Simulation summary

| Formula | Space group | Functional | Result |
|---|---|---|---|
| PrPS | Pnma | DFT-r2SCAN | distance to the next valence band 0.00 eV |
| La8Zn2Sn | C2/m | DFT-r2SCAN | shear modulus 15.1 GPa; Young's modulus 39.9 GPa; Poisson ratio 0.33; density 6.51 g/cm³; hydrostatic bulk modulus 37.7 GPa; universal anisotropy index 0.72 |
| Fe3Ni7Pd2 | C2/m | DFT-r2SCAN | mean Bader charge (Fe) 0.50 e; mean Bader charge (Ni) -0.08 e; mean Bader charge (Pd) -0.49 e |
| ZnMn4O8 | R-3m | r2SCAN+U | hole mass (in the ab plane) 0.99 m_e |
| orthorhombic rubidium ferrite | - | r2SCAN+U shifted to the HSE06 gap | onset of direct absorption at 1 per μm 4.76 eV; calculated onset above band gap 0.00 eV; onset of direct absorption at 10 per μm 4.77 eV; direct absorption at 589 nm 0.00 per μm; efficiency of an ideal solar cell 0.5 μm thick by direct absorption 0.0 % |
| LiEu2(CN2)I3 | Fd-3m | DFT-r2SCAN | magnetisation 0.74 T |
| Ca3In4Ge2 | P-62m | DFT-r2SCAN | mean Bader basin volume (Ca) 15.2 Å³; mean Bader basin volume (In) 28.6 Å³; mean Bader basin volume (Ge) 33.7 Å³ |
| ThIr2Si2 | P4/nmm | DFT-r2SCAN | interband ε2 (0.5 eV) 34; interband ε2 (0.75 eV) 22; interband ε2 (1 eV) 21; interband ε2 (1.25 eV) 20; interband ε2 (1.5 eV) 19; interband ε2 (2 eV) 14 |
| Rb3K3FeBr8 | C2/m | r2SCAN+U+rVV10 | electron density of states mass 6.8 m_e; effective density of conduction states at 300 K 4.5e+20 per cm³; distance to the next conduction band of its spin 0.25 eV; distance to the conduction bottom of the other spin 0.48 eV; hole mass 33 m_e; hole density of states mass 6.5 m_e |
| C14 NdOs2 | - | DFT-r2SCAN | shear modulus 39.7 GPa; Young's modulus 112 GPa; Poisson ratio 0.41; density 15.5 g/cm³; hydrostatic bulk modulus 205 GPa; universal anisotropy index 0.49 |
| Zr2MnPd | P4/mmm | DFT-r2SCAN | site moments (Zr) -0.53 μB; site moments (Mn) 3.56 μB; site moments (Pd) -0.08 μB |
| BaMn2(PO4)2 | I41/acd | r2SCAN+U | largest spin moment within a sphere 4.21 μB; mean spin splitting in the top 1 eV of filled states 0.013 eV; mean spin splitting in the bottom 1 eV of empty states 0.006 eV; best other order less best altermagnet 0.5 meV per magnetic atom |
| NaCu2UBr8 | P-1 | DFT-HSE06 | calculated band gap 1.41 eV |
| Ge2SbSe3 | P21/m | r2SCAN+rVV10 | reflectance (450 nm) 42 %; reflectance (550 nm) 42 %; reflectance (633 nm) 39 %; reflectance (650 nm) 39 % |
| CaCoF5 | C2/c | r2SCAN+U | elastic constant (C11) 169 GPa; elastic constant (C12) 22.8 GPa; elastic constant (C13) 57.9 GPa; elastic constant (C22) 148 GPa; elastic constant (C23) 54.5 GPa; elastic constant (C33) 123 GPa |
| NbNi4Zn | F-43m | DFT-r2SCAN | mean Bader basin volume (Nb) 13.6 Å³; mean Bader basin volume (Ni) 11.7 Å³; mean Bader basin volume (Zn) 12.2 Å³ |